Li8SbS6 [R-3, no. 148] was studied in DFT (r2SCAN), where its average electron effective mass equals 2.70 m₀.
Within DFT (r2SCAN), CsCuCdO2 [P2/c, no. 13] is found to have an average electron effective mass of 0.88 m₀.